* Mg2NiSi (P63/mmc), (0001) surface: PET-MAD, on structures that it relaxed and DFT didn't (remark: on (0001), nearest to Mg and Ni) H2 dissociation barrier starting from the gas-phase molecule, with energies and relaxed structures from a machine-learned interatomic potential 0.77 eV, E_TS for H2 dissociation (relaxed and evaluated with an ML potential) 0.77 eV, machine-learned force field (MLFF) energy of side-by-side H2 dissociation products at MLFF-optimized geometries 0.06 eV
* pyrochlore Lu2Ge2O7 (Fd-3m): DFT-r2SCAN D_calc 8.53 g/cc, energy above the convex hull of competing phases -41 meV atom⁻¹, cohesive energy per atom 6.14 eV per atom
* ilmenite SnCdO3: r2SCAN+rVV10 D_calc 7.20 g/cc, energy above the convex hull of competing phases 7 meV atom⁻¹, cohesive energy per atom 4.38 eV per atom [experimental value: SnCdO3 (perovskite type, Pnma): density = 7.615 g/cm³ (X-ray cell volume)]
* PtSrGe (Pnma): DFT-PBE magnetic moment 0.0 Bohr magnetons per atom
* beta-Pb3(PO4)2 (R-3m): DFT-r2SCAN optical dielectric constant calculated with r2SCAN 4.30
* InRh2La2 (P4/mbm), (001) facet: RPBE dissociative chemisorption energy of CH4 with fragments on neighbouring sites at the RPBE level 0.67 eV
* MgMo4B4 (P-4m2), (001) surface: r2SCAN+rVV10 surface energy σ 0.8 J m⁻²
* Pt5Si2 (I4/mcm), compare: mixture: LDA against the same mixture E(compound) − E(competing-phase mixture) in DFT-LDA 32 meV atom⁻¹
* Ta-doped (10^20.65 cm⁻³) WS2 alloyed with 25% MoS2 and grown at 900 °C with an anion share of 0.6: VASP (PBEsol) common logarithm of the number of holes per cubic centimeter 20.65, log10 of the solubility limit in cm⁻³ 20.89, dopant chemical potential relative to saturation -0.175 eV
* Al knock-out event in GaAs at +0.3% lattice strain: PBEsol with the dimer method energy barrier for return 0.453 eV
* 4H-SiC with aluminum doping of 10^20.5 cm⁻³ for a growth temperature of 2200 °C and an anion share of 1: HSE06 with charged-cell correction acceptor transition level relative to the VBM 0.213 eV
* Pd8Ca2As (P4/mmm), compare: mixture: RPBE against the same mixture ΔE_RPBE vs. competing-phase mixture 40 meV atom⁻¹
* BiAc2Te (Fd-3m): DFT-r2SCAN D_calc 8.32 g/cc, energy above the convex hull of competing phases -2 meV atom⁻¹, cohesive energy per atom 4.46 eV per atom, DOS(E_F) 0.42 per eV per atom
* Cd2CaSb2 (P-3m1), face: (0 0 1): a learned potential, on slabs that it relaxed and DFT didn't area-weighted surface energy of the Wulff shape (MLIP-relaxed slabs, no DFT relaxation) 0.49 J m⁻², Wulff area fraction of the main facet family from slabs relaxed with a machine-learning potential but not with DFT 85 %, equilibrium morphology flatness from MLFF-optimised slabs without DFT re-optimisation 1, elongation of the equilibrium crystal shape from slabs relaxed with a machine-learned potential rather than DFT 1, Wulff particle sphericity Ψ (surface slabs relaxed by a machine-learning force field, not DFT) 0.85, {001} contribution to the surface area of the equilibrium crystal shape (ECS), from slabs optimized with an ML potential rather than DFT 14 %
* AlScO3 (R3c): DFT-r2SCAN magnetic moment 0.0 Bohr magnetons per atom
* Cu-doped CdTe (10^18.5 cm⁻³) grown at 700 °C with an anion share of 0.9: HSE (33% exact exchange) with PBEsol spin-orbit shift acceptor transition level relative to the VBM 0.100 eV
* Ag2Pt2O3 (I41/amd): DFT-r2SCAN D_calc 10.41 g/cc, energy above the convex hull of competing phases 93 meV atom⁻¹, cohesive energy per atom 3.99 eV per atom
* Ru2ThAs2 (I4/mmm): DFT-r2SCAN formation energy from the elements -0.8 eV per atom
* KLiTe (P4/nmm): DFT-HSE06 calculated direct band gap 3.36 eV
* RuSb (Pnma): DFT-r2SCAN magnetic moment 0.0 Bohr magnetons per atom
* Tm3B2N4 (Immm): DFT-r2SCAN D_calc 9.56 g/cc, energy above the convex hull of competing phases 81 meV atom⁻¹, DOS(E_F) 0.08 per eV per atom
* Cr3+-activated Cs2NaInF6: our DFT code and PySCF (periodic CASCI) ²E energy 1.949 eV, Stokes shift ΔE_S(⁴T_2) 0.528 eV, luminescence energy 1.292 eV
* Ga6ZrDy (Fm-3m): BEEF-vdW D_calc 7.41 g/cc, DOS(E_F) 0.30 per eV per atom
* BePtCa (I41md), (112) facet: r2SCAN+rVV10 surface energy σ 1.1 J m⁻²